## arsenic at the Σ3 (110) twist boundary in body-centered cubic molybdenum, most energetically favourable site, 1 impurity atom per 0.84 nm²
DFT-r2SCAN results
shortest As-Mo distance from the solute: 2.67 Å
Bader partial charge of the As impurity atom: -0.86 e
Voronoi polyhedral volume of the As solute atom: 15.8 Å³

## As on the Si site at the tetragonal MoSi<sub>2</sub>(110)/TiN(001) coincidence interface, preferred site, area per solute 1.06 nm², surface cell ratio 6:12, relative rotation 1.7°, residual TiN strain 2.7% / -3.8%
DFT-r2SCAN results
remark: an idealized interface, with no sites tried inside the TiN
shortest As-Mo distance from the solute: 2.59 Å
shortest As-Ti distance from the solute: 2.65 Å
shortest As-Si distance from the solute: 2.65 Å
shortest As-N distance from the solute: 2.88 Å
Bader partial charge of the As impurity atom: -0.65 e
Voronoi polyhedral volume of the As solute atom: 14.8 Å³